Task: estimate the SOGGA result for In substituting for Zn in Mg2ZnS3 (Cc) (1 in 6) (remark: doubtful: the moment doesn't fit the electron count, so bands are partly filled on this k-mesh).
Answer: calculated largest eigenvalue gap in the neighborhood of the Fermi level 2.072 eV and calculated HOMO-LUMO gap 0.000 eV

Task: estimate the HSE06+D3(BJ) result for zirconium-site bismuth in Hf3 S7 Te1 Zr1 (P3m1, trigonal) (substituted fraction x = 1/4).
Answer: electronic DOS in a window of about ±0.4 eV centered on the Fermi energy 0.084 states/eV per atom

Q: What does r²SCAN give for aluminum-site indium in Zr₃AlC₂ MAX phase (P6₃/mmc, hexagonal) (substituted fraction x = 1/6)?
A: The unit-cell edge length a is 3.340 Å, the unit-cell parameter c is 20.01 Å, the average nearest-neighbor distance at the 12-coordinate dopant site is 3.228 Å and the ΔV_atom/V_atom is 0.698 %.

Task: estimate the GGA-PBEsol result for Ge2 Pd2 Pt1 Si1 Ti3 (Amm2, orthorhombic).
Answer: average volume per atom 15 A^3/atom

Q: What does r²SCAN give for the (11-20) surface of Ga4AlAs3Sb2 (R3m) (4.1 Å film)?
A: The conduction band minimum below the vacuum level is 3.7 eV.

Task: estimate the SOGGA result for a neutral Y vacancy in YMo2Si2C (P4/mmm) (48-atom cell).
Answer: electronic DOS in a window of about ±0.4 eV centered on the Fermi energy 0.526 states/eV per atom

Q: What does GGA-PBEsol give for indium-site thallium (next to 1 P and 3 S) in In5 P3 S3 (Pm, monoclinic) (substituted fraction x = 1/15)?
A: The substitution energy E_sub is 1.1 eV.

Q: What does HSE06+D3(BJ) give for bismuth-site titanium (next to 3 S and 3 Te) in Bi2 S2 Te1 (R3m, rhombohedral) (substituted fraction x = 1/14)?
A: The total spin moment per cell is 1 Bohr magnetons and the max. atomic spin moment m_s is 0.762 Bohr magnetons.

Task: estimate the r²SCAN+rVV10 result for the (10-10) surface of WCr2 (P63/mmc) (8.2 Å film).
Answer: electronic DOS in a window of about ±0.2 eV centered on the Fermi energy 1.023 states/eV per atom

Q: What does HSE give for a neutral indium antisite on the gallium site (8-fold site) in Ga3 In4 Sr1 (P4/mmm, tetragonal) (relative to the pure elements, supercell of 32 atoms) (remark: doubtful: it includes the strain energy of another functional's geometry)?
A: The defect formation energy is 0.3 eV.

Q: What does GGA-PBEsol give for the In1 Pt2 U2 (100) surface (P4/mbm, tetragonal) (3.8 Å thick layer) (remark: not the ground state)?
A: The workfunction is 3.6 eV.

Task: estimate the HSE result for a thin (100)-oriented layer of strontium trisulfide (approx. thickness 13 Å, Te instead of the outermost S).
Answer: IP 5.6 eV

Task: estimate the GGA-PBEsol result for a (10-10) film of MoPd5 (about 8 Å thick ({11-20} on the underlying hexagonal axes), with Ag for the outermost Pd).
Answer: electronic DOS in a window of about ±0.2 eV centered on the Fermi energy 0.902 states/eV per atom

Task: estimate the r²SCAN result for the Cu1 Ni1 V2 (110) surface (P4/mmm, tetragonal) (8.8 Å thick layer).
Answer: E_surf 2.6 J m⁻²

Task: estimate the GGA-PBEsol result for As3 Bi1 Mg4 Rb4 (I4mm, tetragonal).
Answer: enthalpy of formation -0.6 eV atom⁻¹

Task: estimate the GGA-PBEsol result for lanthanum-site neodymium in rhombohedral lanthanum gallate (substituted fraction x = 1/6).
Answer: unit-cell edge length a 5.515 Å, unit-cell parameter c 13.24 Å, average nearest-neighbor distance at the 3-coordinate dopant site 2.338 Å and ΔV_atom/V_atom -0.501 %

Task: estimate the MS1 result for the Cu1 Ga1 Se3 Zn1 (010) surface (Cm, monoclinic) (4.0 Å thick layer).
Answer: conduction band minimum below the vacuum level 3.4 eV

Q: What does GGA-PBEsol give for zinc-site nickel in orthorhombic zinc silicon nitride (Pna2₁, orthorhombic) (substituted fraction x = 1/8) (remark: doubtful)?
A: The calculated largest eigenvalue gap in the neighborhood of the Fermi level is 1.615 eV.

Q: What does SCAN+rVV10 give for the (11-20) surface of KNaCu2Te2 (P-3m1) (8.8 Å film)?
A: The conduction band minimum below the vacuum level is 2.6 eV.

Task: estimate the PBEsol+SOC result for Ag substituting for Ti in ilmenite-type ZnTiO3 (R-3) (1 in 8).
Answer: total spin moment per cell 0.998 Bohr magnetons, max. atomic spin moment m_s 0.316 Bohr magnetons and max. abs. orbital moment on a single atom 0.036 Bohr magnetons

Q: What does GGA-PBEsol give for the Ge1 V5 (100) surface (Cmmm, orthorhombic) (6.2 Å thick layer)?
A: The E_surf is 2.6 J m⁻².

Q: What does GGA-PBEsol give for the Al1 Fe5 Si4 (101) surface (P4/mmm, tetragonal) (5.4 Å thick layer)?
A: The electronic DOS in a window of about ±0.2 eV centered on the Fermi energy is 0.736 states/eV per atom, the spin polarization near E_F is -29.40 % and the max. atomic spin moment m_s is 2.218 Bohr magnetons.

Task: estimate the HSE result for oxygen-site nitrogen (site 3 of 6) in O6 Sc2 V1 Zn1 (P1, triclinic) (substituted fraction x = 1/18).
Answer: substitution energy E_sub 4.0 eV

Task: estimate the HSE result for F7 Ga1 Rb1 Sc1 (Amm2, orthorhombic).
Answer: calculated bandgap 7.3 eV